According to r²SCAN+D3(BJ), monoclinic TiSn<sub>3</sub>Se<sub>8</sub> (P2/m) (uniaxial [100] strain of +3.6%) (remark: without LO-TO splitting) has a highest optical phonon frequency at Γ of 272 cm^-1.
According to HSE06 hybrid DFT, Cu2ZnGeS3Te (Cm, No. 8) (remark: without LO-TO splitting) has a highest optical phonon frequency at Γ of 369 cm^-1.